Computed values

wolframite-type scandium niobate in P2/c, (010) surface by r2SCAN+rVV10 => depth of the conduction band minimum below the vacuum level in semilocal DFT 3.37 eV, ionization energy (IE) calculated with a semilocal XC functional 7.36 eV
MnMgF5 in P-1, (011) surface by r2SCAN+rVV10 => depth of the conduction band minimum below the vacuum level in semilocal DFT 6.06 eV, ionization energy (IE) calculated with a semilocal XC functional 7.26 eV
In2ZnGeN4 in I-42m, (110) surface by r²SCAN (remark: from the mean of two faces 0.9 eV apart) => depth of the conduction band minimum below the vacuum level in semilocal DFT 4.96 eV, ionization energy (IE) calculated with a semilocal XC functional 5.74 eV
MoVAlO7 in Pnma, (100) surface by r²SCAN => depth of the conduction band minimum below the vacuum level in semilocal DFT 6.38 eV, ionization energy (IE) calculated with a semilocal XC functional 8.99 eV
Ba3SrNb2O9 in P63/m, (10-14) surface by r²SCAN => depth of the conduction band minimum below the vacuum level in semilocal DFT 1.37 eV, ionization energy (IE) calculated with a semilocal XC functional 5.63 eV
Sr2PtO8H8 in P2_1/c, (100) surface by r²SCAN => depth of the conduction band minimum below the vacuum level in semilocal DFT 1.98 eV, ionization energy (IE) calculated with a semilocal XC functional 5.18 eV
Mn2Ho2O7 pyrochlore, (110) surface by r2SCAN+rVV10 (remark: 4f levels left out) => depth of the conduction band minimum below the vacuum level in semilocal DFT 4.39 eV, ionization energy (IE) calculated with a semilocal XC functional 6.23 eV
AgNbO3 (silver niobate) in C2/m, (110) surface by r2SCAN+rVV10 => depth of the conduction band minimum below the vacuum level in semilocal DFT 5.01 eV, ionization energy (IE) calculated with a semilocal XC functional 7.02 eV